First-principles data

wurtzite aluminium nitride (P6_3mc, #186), pair made of Ge incorporated on the Al sublattice and Mg incorporated on the Al sublattice by HSE → metastable (−/2−) level relative to the valence band maximum 4.77 eV, metastable (−/2−) level's depth below the conduction band minimum 0.83 eV
monoclinic hafnium dioxide, pair made of Si incorporated on the Hf sublattice and the O vacancy by r²SCAN → metastable (2+/+) level relative to the valence band maximum 3.46 eV, metastable (+/0) level relative to the valence band maximum 3.03 eV, metastable (2−/3−) level relative to the valence band maximum 4.50 eV
hexagonal gallium mononitride, pair made of the Ga vacancy and interstitial F by HSE (remark: v_Ga–F_i can rearrange into a lower defect) → metastable (2−/3−) level relative to the valence band maximum 2.99 eV, metastable (2−/3−) level's depth below the conduction band minimum 0.21 eV
indium gallium zinc oxide (InGaZnO4) (P2/m, #10), pair made of Al incorporated on the Ga sublattice and the Zn vacancy, chemically ordered alloy by HSE (remark: the host may rearrange around Al_Ga–v_Zn(+1); a lower state of Al_Ga–v_Zn(+1) may be missing; the host may rearrange around Al_Ga–v_Zn(0); Al_Ga–v_Zn can rearrange into a lower defect) → metastable (+/0) level relative to the valence band maximum 1.27 eV, metastable (+/0) level's depth below the conduction band minimum 1.71 eV
hafnium zirconate (HfZrO4) (Pc, #7), pair made of Ga incorporated on the Hf sublattice and Ga incorporated on the Hf sublattice, chemically ordered alloy by r²SCAN → metastable (−/2−) level relative to the valence band maximum 0.60 eV, metastable (2−/3−) level relative to the valence band maximum 4.70 eV
wurtzite ZnO (P63mc), In on Zn's site next to a vacancy of O by r²SCAN → metastable (3+/2+) level relative to the valence band maximum -0.09 eV, metastable (2+/+) level relative to the valence band maximum -0.28 eV
zinc blende indium monophosphide (F-43m, #216), Ga incorporated on the P sublattice by HSE → metastable (4+/3+) level relative to the valence band maximum 0.31 eV, metastable (4+/3+) level's depth below the conduction band minimum 1.04 eV
sinoite (disilicon dinitride oxide), pair made of P incorporated on the Si sublattice and P incorporated on the Si sublattice by HSE (remark: some electrons of P_Si–P_Si(-4) may be the host's own; P_Si–P_Si(-4) may not be converged) → metastable (3−/4−) level relative to the valence band maximum 5.78 eV, metastable (3−/4−) level's depth below the conduction band minimum 0.83 eV
beta-Ga2O3 (C2/m), S on O's site next to interstitial Ga by r²SCAN → metastable (2+/+) level relative to the valence band maximum 2.50 eV
α-Al2O3 (R-3c), Hf on Al's site next to N on O's site by HSE → metastable (3+/2+) level relative to the valence band maximum 0.41 eV, metastable (3+/2+) level's depth below the conduction band minimum 7.70 eV
monoclinic zirconium oxide, pair made of C incorporated on the O sublattice and the O vacancy by r²SCAN (remark: C_O–v_O(+6) may not be converged) → metastable (6+/5+) level relative to the valence band maximum 1.87 eV
rutile SnO2 (P42/mnm), N on O's site next to Nb on Sn's site by r²SCAN → metastable (5+/4+) level relative to the valence band maximum -0.53 eV, metastable (4+/3+) level relative to the valence band maximum -0.45 eV, metastable (3+/2+) level relative to the valence band maximum -0.07 eV, metastable (2+/+) level relative to the valence band maximum -0.58 eV